DFT results

- CuPt-type GaAs0.5Sb0.5: PET-OMAD-S (machine-learned potential) ΔHf -0.19 eV per atom
- monoclinic Na4Tl2Fe3O6 [C2/c, monoclinic]: PBE+U ΔHf -1.26 eV per atom
- tetragonal Pb2AlTaO6 [P4/mmm, tetragonal]: SevenNet-l3i5+D3(BJ) (machine-learned potential) ΔHf -2.27 eV per atom
- trigonal ZrMoS4 [P3m1, trigonal]: DFT (PBE) (remark: doubtful: it includes the strain energy of another functional's geometry) ΔHf -1.02 eV per atom
- trigonal ScAlBN3 [P3m1, trigonal]: rev-vdW-DF2 ΔHf -0.94 eV per atom
- orthorhombic TaGe2 (tantalum digermanide) [Pnma, orthorhombic]: PW91 (remark: doubtful: it includes the strain energy of another functional's geometry) ΔHf -0.14 eV per atom
- cubic CdZnGa4O8 [F-43m, cubic]: SevenNet-l3i5 (machine-learned potential) ΔHf -1.69 eV per atom
- MnPS3 [C2/m]: SCAN (remark: not the ground state; doubtful: it includes the strain energy of another functional's geometry) ΔHf -0.66 eV per atom